DFT results

r2SCAN gives orthorhombic Al4BaZn2 (Cmmm) a calculated bandgap of 0.00 eV. r2SCAN+rVV10 shifted to the HSE06 gap gives LaTeCl (P4/nmm) a refractive index perpendicular to the c axis at 589 nm of 3.14 and a nc(589 nm) of 2.86. r2SCAN predicts that La2Cu2Sn (Cmmm) has an enthalpy of formation of -0.47 eV atom⁻¹. r2SCAN+U gives orthorhombic GeMnO4Zn (Pnma) an effective mass of electrons along the crystallographic c axis of 0.31 m_e, a me* along b of 0.34 m_e and an a-axis electron effective mass of 0.37 m_e. r2SCAN predicts that cubic Ag6Ca12Ga (Im-3) has a reflectance at a wavelength of 450 nm of 59 %, a reflectance at a wavelength of 550 nm of 65 %, a reflectance at a wavelength of 633 nm of 64 % and a reflectance at a wavelength of 650 nm of 64 %. HSE06 gives trigonal Bi2Mg4O9 (P-3c1) a calculated lowest direct bandgap of 2.85 eV, a calculated energy gap including spin-orbit interaction of 2.87 eV and a calculated Eg^dir (with SOC) of 2.87 eV. r2SCAN gives CuCoRhS4 (P4122) an enthalpy of formation of -0.54 eV atom⁻¹. r2SCAN gives tetragonal AsCa2Ge3Ni4 (P4mm) a ħω_p (intraband, unscreened) of 4.76 eV, a minimum principal-axis bare plasma energy ħω_p,min of 4.70 eV, a lowest plasmon excitation energy of 16.18 eV, a solar energy absorption of an opaque layer of 44 %, a visible light transmission (VLT) through a 10 nm film of 42 % and a width of the hyperbolic region of 0.00 eV.